First-principles data

With r²SCAN with semicore states, we obtain for an O atom (bonded to 2 In and 2 Zn at 2.09 to 2.13 Å) in non-crystalline InGaZnO₄ formed by cooling at 3 kelvin per picosecond (defect-free, quenched sample 8) (remark: such values missed their lab check; a learned potential made the glass) a ¹⁷O quadrupolar coupling constant C_Q of 3.73 MHz.